First-principles data

crystal; symmetry; functional; D(E_F) [per eV per atom]
SrPd₆Cu₆; Immm, #71; r2SCAN; 0.30
Mg₂TiIr₅Si₂; P4/mbm, #127; r2SCAN; 0.24
Y₄ScS₇; Cm, #8; r2SCAN; 0.12
BaAg₂ZnIn; Imm2, #44; r2SCAN; 0.46